Calculations on Zr3Ir2 (P-3m1) with r2SCAN yield a mean Bader charge (Zr) of 1.59 e and a mean Bader charge (Ir) of -2.38 e. Calculations on Mg5Ni6Sn (Cmmm) with r2SCAN yield a mean Bader charge (Mg) of 1.57 e, a mean Bader charge (Ni) of -1.29 e and a mean Bader charge (Sn) of -0.08 e. With r2SCAN, we obtain for Cr2Co3Ir3 (Pm) a mean Bader charge (Cr) of 0.97 e, a mean Bader charge (Co) of 0.19 e and a mean Bader charge (Ir) of -0.83 e. With r2SCAN+rVV10, we obtain for Ba2ZnSbSe5 (Cmc21) a mean Bader charge (Ba) of 1.44 e, a mean Bader charge (Zn) of 0.78 e, a mean Bader charge (Sb) of 1.12 e and a mean Bader charge (Se) of -0.96 e. With r2SCAN, we obtain for Mg6PtIn (R-3m) a mean Bader charge (Mg) of 1.39 e, a mean Bader charge (Pt) of -5.02 e and a mean Bader charge (In) of -3.33 e. With r2SCAN, we obtain for Ni13Al2 (P-1) a mean Bader charge (Ni) of -0.31 e and a mean Bader charge (Al) of 2.03 e. With r2SCAN, we obtain for NbWMo2B4 (Amm2) a mean Bader charge (Nb) of 1.26 e, a mean Bader charge (W) of 0.76 e, a mean Bader charge (Mo) of 0.66 e and a mean Bader charge (B) of -0.84 e. Calculations on Sr3Lu4O9 (R3) with r2SCAN yield a mean Bader charge (Sr) of 1.58 e, a mean Bader charge (Lu) of 2.14 e and a mean Bader charge (O) of -1.48 e. Calculations on Sr8Ru3N8 (C2/m) with r2SCAN yield a mean Bader charge (Sr) of 1.43 e, a mean Bader charge (Ru) of 0.26 e and a mean Bader charge (N) of -1.53 e. Calculations on Sr2Pt12Ge7 (P-6) with r2SCAN yield a mean Bader charge (Sr) of 1.41 e, a mean Bader charge (Pt) of -0.58 e and a mean Bader charge (Ge) of 0.59 e. With r2SCAN, we obtain for TiWIr6 (P-6m2) a mean Bader charge (Ti) of 1.63 e, a mean Bader charge (W) of 1.34 e and a mean Bader charge (Ir) of -0.49 e. With r2SCAN+U+rVV10, we obtain for UVCl6 (C2/m) a mean Bader charge (U) of 2.39 e, a mean Bader charge (V) of 1.49 e and a mean Bader charge (Cl) of -0.65 e. Calculations on SrCuGaGe2 (I-4m2) with r2SCAN yield a mean Bader charge (Sr) of 1.38 e, a mean Bader charge (Cu) of -0.14 e, a mean Bader charge (Ga) of 0.12 e and a mean Bader charge (Ge) of -0.68 e. With r2SCAN+rVV10, we obtain for C4H9FNO3P (P212121) a mean Bader charge (C) of 0.16 e, a mean Bader charge (H) of 0.22 e, a mean Bader charge (P) of 3.64 e, a mean Bader charge (O) of -1.48 e, a mean Bader charge (N) of -1.18 e and a mean Bader charge (F) of -0.67 e. With r2SCAN, we obtain for MgHf4N5 (I4/m) a mean Bader charge (Mg) of 1.72 e, a mean Bader charge (Hf) of 2.11 e and a mean Bader charge (N) of -2.03 e. With r2SCAN, we obtain for Y11Sn10 (I4/mmm) a mean Bader charge (Y) of 1.55 e and a mean Bader charge (Sn) of -1.70 e.